rutile-type TiO₂ with 2 substitutional Y on the Ti sublattice and 1 vacancy on the O sublattice per 8-formula-unit cell (lowest arrangement found, (110) film at +2% biaxial strain, space group Imm2) was studied in LDA (remark: not checked against measurements; for one orientation of the dopants), where its strain energy referenced to the fully relaxed, stress-free cell equals 38.3 meV per formula unit and its ½(σ11 + σ22) in the film plane (positive when tensile) equals 8.8 GPa. the anatase polymorph of TiO₂ ((100) film at +2% biaxial strain, space group Imma) was studied in PBEsol (remark: not checked against measurements), where its strain energy referenced to the fully relaxed, stress-free cell equals 22.8 meV per formula unit and its ½(σ11 + σ22) in the film plane (positive when tensile) equals 5.2 GPa. Within r2SCAN+rVV10, perovskite SrTiO3 with 3 Ba for Sr in 4 formula units (lowest arrangement found, (001) film at -1% biaxial strain, space group Pm) (remark: not checked against measurements; functionals give different space groups; for one orientation of the dopants) is found to have a strain energy referenced to the fully relaxed, stress-free cell of 5.8 meV per formula unit and a ½(σ11 + σ22) in the film plane (positive when tensile) of -1.5 GPa. Within r2SCAN+rVV10, rutile TiO₂ ((111) film clamped to the lattice of WO2, space group C2/c) (remark: not checked against measurements) is found to have a strain energy referenced to the fully relaxed, stress-free cell of 95.9 meV per formula unit, a ½(σ11 + σ22) in the film plane (positive when tensile) of 7.7 GPa, an in-plane strain imposed via the basal lattice parameter (positive = tensile) of 6.62 % and an imposed in-plane lattice strain via the c-axis length (+ = tensile) of -6.06 %. Within r2SCAN+rVV10, Ruddlesden-Popper-type Ca₃Hf₂O₇ ((001) film at 0% biaxial strain, space group Cmc21) (remark: not checked against measurements) is found to have a strain energy referenced to the fully relaxed, stress-free cell of 27.1 meV per formula unit and a ½(σ11 + σ22) in the film plane (positive when tensile) of -0.1 GPa. Within PBEsol, perovskite SrTiO3 with 4 Ba for Sr in 8 formula units (one quasi-random cell, (001) film at -3% biaxial strain, space group P42mc) (remark: not checked against measurements; for one orientation of the dopants) is found to have a strain energy referenced to the fully relaxed, stress-free cell of 75.1 meV per formula unit and a ½(σ11 + σ22) in the film plane (positive when tensile) of -7.0 GPa. Within PBEsol, rutile TiO₂ ((101) film strained 50% of the way to the lattice of IrO2, space group P21/c) (remark: not checked against measurements) is found to have a strain energy referenced to the fully relaxed, stress-free cell of 2.7 meV per formula unit, a ½(σ11 + σ22) in the film plane (positive when tensile) of -1.8 GPa, an in-plane strain imposed via the basal lattice parameter (positive = tensile) of -1.31 % and an imposed in-plane lattice strain via the c-axis length (+ = tensile) of 3.66 %. rutile TiO₂ ((110) film strained 25% of the way to the lattice of SnO2, space group Imma) was studied in r2SCAN+rVV10 (remark: not checked against measurements; its symmetry isn't settled), where its strain energy referenced to the fully relaxed, stress-free cell equals 24.9 meV per formula unit, its ½(σ11 + σ22) in the film plane (positive when tensile) equals 7.0 GPa, its in-plane strain imposed via the basal lattice parameter (positive = tensile) equals 0.89 % and its imposed in-plane lattice strain via the c-axis length (+ = tensile) equals 2.12 %. perovskite SrTiO3 ((110) film at 0% biaxial strain, space group R3c) was studied in r2SCAN+rVV10 (remark: not checked against measurements; its symmetry isn't settled), where its strain energy referenced to the fully relaxed, stress-free cell equals 0.0 meV per formula unit and its ½(σ11 + σ22) in the film plane (positive when tensile) equals -0.1 GPa. Within LDA, CaZrO₃ perovskite ((001) film at -3% biaxial strain, space group P21/m) (remark: not checked against measurements) is found to have a strain energy referenced to the fully relaxed, stress-free cell of 117.9 meV per formula unit and a ½(σ11 + σ22) in the film plane (positive when tensile) of -10.5 GPa. rutile-type TiO₂ with 2 substitutional La on the Ti sublattice and 1 vacancy on the O sublattice per 8-formula-unit cell (lowest arrangement found, (110) film at +2% biaxial strain, space group P1) was studied in PBEsol (remark: not checked against measurements; the rutile cell is partly reconstructed; for one orientation of the dopants), where its strain energy referenced to the fully relaxed, stress-free cell equals 14.4 meV per formula unit and its ½(σ11 + σ22) in the film plane (positive when tensile) equals 3.1 GPa. rutile TiO2 with 1 Ge for Ti in 8 formula units ((101) film clamped to the lattice of SnO2, space group P1) was studied in LDA (remark: not checked against measurements), where its strain energy referenced to the fully relaxed, stress-free cell equals 154.7 meV per formula unit, its ½(σ11 + σ22) in the film plane (positive when tensile) equals 13.1 GPa, its in-plane strain imposed via the basal lattice parameter (positive = tensile) equals 4.23 % and its imposed in-plane lattice strain via the c-axis length (+ = tensile) equals 9.47 %. Within r2SCAN+rVV10, perovskite BaTiO3 ((001) film at -1% biaxial strain, space group Cm) (remark: not checked against measurements; functionals give different space groups) is found to have a strain energy referenced to the fully relaxed, stress-free cell of 4.4 meV per formula unit and a ½(σ11 + σ22) in the film plane (positive when tensile) of -1.2 GPa. Within PBEsol, rock-salt MgO with 4 Be for Mg in 16 formula units (one quasi-random cell, (001) film clamped to the lattice of TiN, space group P1) (remark: not checked against measurements) is found to have a strain energy referenced to the fully relaxed, stress-free cell of 1.3 meV per formula unit, a ½(σ11 + σ22) in the film plane (positive when tensile) of 1.6 GPa and a misfit strain um (biaxial, um > 0 for tension) of 0.69 %. rocksalt MgO with 1 Mg replaced by Be in a supercell of 16 formula units ((001) film clamped to the lattice of TiN, space group Cm) was studied in LDA (remark: not checked against measurements), where its strain energy referenced to the fully relaxed, stress-free cell equals 1.5 meV per formula unit, its ½(σ11 + σ22) in the film plane (positive when tensile) equals 2.1 GPa and its misfit strain um (biaxial, um > 0 for tension) equals 0.66 %. Within r2SCAN+rVV10, SrSnO₃ perovskite ((110) film at -2% biaxial strain, space group Pnma) (remark: not checked against measurements) is found to have a strain energy referenced to the fully relaxed, stress-free cell of 51.9 meV per formula unit and a ½(σ11 + σ22) in the film plane (positive when tensile) of -6.6 GPa.